Calculated properties

Mn$_2$RhO$_6$ (P-31m) by DFT-HSE06 → calculated E$_{gap}$ 1.31 eV
Hf$_2$CoAl$_3$ (P6$_3$/mmc) by DFT-r2SCAN → ρλ along the worst axis 30.1 ×10⁻¹⁶ Ω m², transport spin polarisation 30 %